Calculated properties

## clean (110) surface of InP, reaction N (adatom) + P (top layer) → N (top layer) + P (adatom) (incorporation of an adatom), 1.47 nm² surface cell
r2SCAN+rVV10 results
remark: includes a rearrangement of the surface
Bader charge of N in the topmost layer: -1.44 e

## GaAl3P4 in P-43m, interstitial N, an ordered alloy
r2SCAN results
Bader charge on N for defect charge state q = +2: -2.09 e
Bader charge on N for defect charge state q = 0: -2.27 e
Bader charge on N for defect charge state q = -1: -2.23 e